DFT results

RPBE run on fluorite-type CoSi2 (Fm-3m), Au on Co's site next to a vacancy of Co, in the lowest form on its migration path (remark: not checked against measurements) finished: relaxation volume ΔV_rel = 7.0 Å^3
binary-encounter-Bethe (BEB) theory on Hartree-Fock orbitals with an ωB97M-V threshold run on gaseous SnMe(NMe2)2, name: bis(dimethylamido)(methyl)tin (remark: not checked against measurements; its ionization threshold is unsure) finished: maximum total electron-impact ionization cross section = 22.6 Å², electron impact energy at maximum σ_ion = 72 eV
r²SCAN+rVV10 run on clean tungsten (110) surface, reaction MoOCl4 → MoOCl3* + Cl* at a full inhibitor layer of 3-hexyne (bound by hexyne → C6H9* + ½ H2; 3.4 per nm²), 1.48 nm² supercell (remark: not checked against measurements; its electronic state is in doubt) finished: TS energy relative to separated reactants = -0.52 eV
optB88-vdW//rev-vdW-DF2 run on *AlBr2I → *AlBr2 + *I on Al3Ta(110) (Al-terminated) (remark: the same calculation in rev-vdW-DF2 missed its lab check) finished: activation barrier relative to the adsorbed reactant = 0.33 eV, energy of the activated complex relative to the reactant in the gas phase = -2.15 eV
DFT-PBEsol run on diffusion of the Al vacancy along the coincidence interface of Al3Sc(111) with N-terminated TiN(111), 1:4 supercell match, relative rotation 0°, with the strain (-3.4% and -3.4%) applied to TiN (remark: the same calculation in r2SCAN missed its lab check; an idealized interface) finished: E_seg relative to the same defect in bulk Al3Sc (negative = bound) = -0.29 eV
RPBE//rev-vdW-DF2 run on Mo(CO)6 on Si-terminated tetragonal MoSi2(112) with 2.4 preadsorbed Cl atoms per nm², surface cell area 1.65 nm² (remark: the same calculation in rev-vdW-DF2 missed its lab check on clean surfaces) finished: surface binding energy of the adsorbate, Eb (negative if bound) = 0.46 eV
DFT-r2SCAN run on (221) twinning boundary in the MnP-type phase of NiSi (remark: not checked against measurements; a lower structure may exist) finished: grain boundary energy = 1.107 J/m², excess volume per area, ΔV/A = 0.17 Å
BEEF-vdW on rescaled rev-vdW-DF2 geometries run on subsurface hydrogen occupying an interstitial position in Si-terminated C54-type TiSi2(111), axes a < b < c, the most weakly bound atom of an adsorbed layer of 10.3 H atoms/nm² (7 per cell), with the others left on the surface, most stable site 2.15 to 4.3 Å deep (remark: the same calculation in rev-vdW-DF2 missed its lab check on pure metals; the clean surface is partly reconstructed; the layer reconstructs the surface, and other reconstructions may be lower) finished: energy difference ΔE with respect to H at the surface adsorption site = 0.64 eV
ωB97X-D3(BJ) run on gaseous SiH2(OSiMe3), name: dihydrido(trimethylsiloxo)silicon finished: distance from central Si to ligand H = 1.492 Å, distance from central Si to ligand O = 1.634 Å, H-Si-H angle (at the central atom) = 110 degrees, smallest H-Si-O angle (at the central atom) = 108 degrees, largest H-Si-O angle (at the central atom) = 110 degrees
HSE06 on r²SCAN+rVV10 geometries run on 4 ML MoSe2 with layer sequence (AbA)(BcB)(CaC)(AbA), sites labeled bottom to top, uppercase for anions and lowercase for cations (remark: not checked against measurements) finished: fraction of the CBM probability density in layer 1 from the bottom = 27 %, fraction of the CBM probability density in layer 2 from the bottom = 42 %, fraction of the CBM probability density in layer 3 from the bottom = 25 %, fraction of the CBM probability density in layer 4 from the bottom = 6 %
PBE0-D3(BJ) run on gaseous Zn(C2H5)(dmap), dmap: 1-dimethylamino-2-propoxide finished: Zn–C(ligand) bond length at the Zn centre = 1.941 Å, Zn–N(ligand) bond length at the Zn centre = 2.262 Å, Zn–O(ligand) bond length at the Zn centre = 1.828 Å, intrinsic atomic orbital (IAO) charge on the central Zn = 1.29 e, atoms-in-molecules (AIM) charge of the central Zn = 1.00 e
rev-vdW-DF2 run on otherwise H-covered Ge(001)-2×1, with its top layer of Si, band of the bend of SiH bonded to Cl and two Ge (mixed with the wag of SiH2 bonded to two Ge; the lower in wavenumber of 2 such; one mode per cell) at the reacting site before the step Cl* + H* → HCl(g) (with both atoms from the first of two neighbouring top atoms that aren't dimerised (SiH-Cl and SiH-H); each site atom also has an outer H), 2.6 nm² cell (remark: not checked against measurements) finished: IIR per cell (E ⊥ surface) = 0.0 km/mol
rev-vdW-DF2//r²SCAN+rVV10 run on Si(110) with a single hydrogen atom chemisorbed on each first-layer silicon atom, etch step (*Si)(*SiH)2SiH + HF(g) + NH3(g) → (*Si)(*SiH)2SiF + H2(g) + NH3(g) (HF replacing H, with NH3 as the proton's relay), 1.25 nm² surface cell (remark: not checked against measurements) finished: energy change on co-adsorbing the two unreacted molecules (negative means bound) = -0.86 eV, reaction energy ΔEr (free reactants → free products) = -0.98 eV, ΔE (separated reactants → adsorbed products) = -1.22 eV, energy cost of releasing both volatile products from the surface into the gas phase = 0.24 eV
r²SCAN on r²SCAN+rVV10 geometries run on hydroxylated wz-ZnO(0001) (5.6 μ-OH nm⁻²), surface Zn atom (bonded to 5 O; 1.2 Å below the adsorbate-free surface's top heavy atom; one of 2 alike) beside reacted EtSH (split into C2H5S (on Zn) and H (on O)), adsorbed at a surface density of 0.92 × 10¹⁴ per cm² (remark: the slab has an unscreened polarization field; other products may be lower) finished: net Bader charge of the zinc atom in the ground state = 1.33 e, Zn Bader charge (core-hole state, incl. hole charge) = 1.91 e, range (max − min) of Zn 2p3/2 shifts over like atoms in the initial-state approximation = 0.11 eV
ωB97M-V//ωB97X-D3(BJ) run on post-reaction complex of the ligand exchange RhCl(CO)2 + AlH3 → RhH(CO)2 + AlH2Cl in the gas phase, singlet spin state (remark: not checked against measurements) finished: ΔH(298 K) relative to separated reactants = -286.4 kJ/mol
ωB97M-V//ωB97X-D3(BJ) run on NbH + H⁺ dissociation channel of the isolated, rearranged NbH2⁺ ion (remark: not checked against measurements) finished: energy of dissociation at 0 K = 9.19 eV
r²SCAN+rVV10//rev-vdW-DF2 run on scission of surface-bound AlH(CH3) into surface-bound AlH and CH3 on the Al/Ni termination of NiAl(110) (remark: the same calculation in rev-vdW-DF2 missed its lab check) finished: activation barrier relative to the adsorbed reactant = 1.09 eV
optB88-vdW//rev-vdW-DF2 run on CH2CHCH* + O* → CH2CHC* + OH* step on the (0001) surface of Ru (remark: the same calculation in rev-vdW-DF2 missed its lab check) finished: E_act vs. separately adsorbed reactants = 1.45 eV
HSE06 on r²SCAN geometries run on glassy InGaZnO4, Zn atom (bonded to 5 O; 3.94 Å from the defect) at an O vacancy holding one H (charge -1; as H on metal; the missing O was bonded to 3 In and 1 Ga; nearest metals In at 2.1 Å, In at 2.3 Å, Ga at 2.4 Å, In at 2.6 Å and Ga at 3.7 Å) (remark: such values missed their lab check; a learned potential made the glass; metals trap two of the electrons, and in HSE06 such forms are almost never as stable as charge +1) finished: ⁶⁷Zn quadrupolar coupling constant C_Q = 21.0 MHz
DD-PBE0 run on interstitial O2 in a-InGaZnO with In:Ga:Zn = 2:3:1, void-adjacent site where it sits as triplet O2 in charge state 0, one O not bonded to any metal, the other bonded to Zn at 2.21 Å (remark: a learned potential made the glass; not checked against measurements, and a related check on crystals missed; one site in one model) finished: (0/−2) level's depth below the conduction band minimum = 1.31 eV, (0/−1) level's depth below the conduction band minimum = 1.68 eV, (−1/−2) level's depth below the conduction band minimum = 0.94 eV
LAK on r²SCAN geometries run on amorphous In2O3, O atom (bonded to 4 In at 2.06 to 2.40 Å), defect-free, quenched sample 2 (remark: such values missed their lab check; a learned potential made the glass) finished: ¹⁷O QCC (C_Q) = -2.05 MHz
harmonic transition-state theory on RPBE//rev-vdW-DF2 run on IrF6* + Si* → IrF5* + SiF* step on the (211) surface of Ir finished: log10 of the forward reaction rate per site in s⁻¹ at unit coverages and 200 °C = 7.7, log10 of the forward reaction rate per site in s⁻¹ at unit coverages and 300 °C = 8.6, log10 of the forward reaction rate per site in s⁻¹ at unit coverages and 400 °C = 9.3, log₁₀(k_−1/s⁻¹), reverse step, per site with θ = 1 for each reacting adsorbate, T = 300 °C = -12.0
HISS run on alpha-gallium nitride, Co_{Ga}, net magnetization 5 μB (q = +1), 4 μB (q = 0) (remark: this method missed its lab check) finished: (+1/0) level relative to the valence band maximum = 0.04 eV, (+1/0) level's depth below the conduction band minimum = 4.02 eV
r²SCAN+SOC + Boltzmann transport with a constant mean free path run on tetragonal Sr3Li2 (#136), relaxed using the r2SCAN functional (remark: not checked against measurements; the structure isn't fully relaxed) finished: three-axis average of the transverse orbital MR at a field-mean free path product of 100 T nm = 9.7 %, three-axis average of the transverse orbital MR at a field-mean free path product of 1000 T nm = 150 %, three-axis-averaged longitudinal orbital magnetoresistance at Bλ = 100 T·nm = 5.4 %, three-axis-averaged longitudinal orbital magnetoresistance at Bλ = 1000 T·nm = 46 %
DFT-r2SCAN run on Si-site-doped SiGe (F-43m) with 7.3×10²⁰ Sb atoms per cm³ (3.12% of that sublattice), ordered alloy, neutral dopants in a periodic supercell, undoped r2SCAN lattice parameters, without SOC (remark: not checked against measurements) finished: Ec(L) − E_CBM in the undoped host = 0.421 eV, change in L-valley energy upon doping, measured from the conduction band edge = 0.001 eV
r²SCAN+rVV10 run on 180° DW on (010) in o-Zr0.750Ce0.250O2 (Pca21), tetragonal pattern flipped at the wall, polar layers unshifted, local structure as in the Pbca phase, one random solid-solution snapshot, N = 168 sites finished: d_mean(Zr) inside a domain = 2.174 Å, d_mean(Ce) inside a domain = 2.316 Å, average bond length of Zr at the domain wall = 2.168 Å, average bond length of Ce at the domain wall = 2.288 Å
r²SCAN-D4//ωB97X-D3(BJ) run on reaction TaO2F(g) + e⁻ → TaOF⁺(g) + O(g) + 2e⁻ (remark: not checked against measurements) finished: Eth (thermochemical, 0 K) = 15.02 eV
DFT-r2SCAN run on amorphous In-Ga-O with In:Ga = 3:1, O atom (bonded to 2 In and 1 Ga; 2.84 Å from the defect) at an O vacancy (charge 0; the missing O was bonded to 2 In and 1 Ga; nearest metals Ga at 1.6 Å, In at 2.0 Å, In at 2.2 Å, Ga at 3.0 Å and In at 3.5 Å) (remark: not checked against measurements; a learned potential made the glass; with the core hole its sign may differ) finished: initial-state oxygen 1s core-electron binding energy minus its mean value in the film without defects = 0.26 eV, O 1s binding energy shift without final-state effects, relative to the same atom in the absence of the defect = 0.17 eV
rev-vdW-DF2 run on W cluster of 5 atoms on the hydroxylated α-Al2O3(0001) surface, with 15.3 bridging OH per nm², adsorption only, no surface reaction (remark: the same calculation in r2SCAN+rVV10 missed its lab check; may include a change of the surface itself; rests on an intact structure that is metastable against reacting with the surface) finished: energy of the heaped or upright form less the flat-lying form = -4.36 eV
r²SCAN-D4/SMD//B3LYP-D4 with no outer waters run on aqueous conversion of [VO(H3SiO4)(OH)(H2O)3]⁺ (distorted octahedral, singlet, ligand bound by 1 O, protonated at O ×3) to [VO(H3SiO4)(OH)(H2O)2]⁺ (square pyramidal, singlet, ligand bound by 1 O, protonated at O ×3), balanced by liquid water; ligand, in any protonation state: silicate (remark: not checked against measurements) finished: standard Gibbs energy change (ΔG°, 25 °C) = 14.2 kJ/mol
transition-state theory on rev-vdW-DF2//r²SCAN+rVV10 run on O-terminated TiN(111) with 1 ML O on the sites of the next N layer and H on 1/3 of the O atoms, reaction OH* + EtOH → OEt* + H2O (EtOH = ethanol), lateral cell area 0.93 nm², under 10 Pa of gas (remark: not checked against measurements) finished: Arrhenius desorption energy E_des of the gaseous product, T = 250 °C = 0.50 eV, log10[k_des(product) (s⁻¹)] at 250 °C = 11.0
r²SCAN+rVV10 run on α-cristobalite SiO2(101) with 4.9 single silanols per nm², band of the torsion of OH bonded to Si (one mode per cell) at the reacting site after the step O-H* + SiMe2(NMe2)2 → O-SiMe2(NMe2)* + HNMe2, 1.6 nm² cell (remark: such values missed their lab check in r2SCAN+rVV10; the product may have lower forms) finished: harmonic vibrational frequency = 1060 cm^-1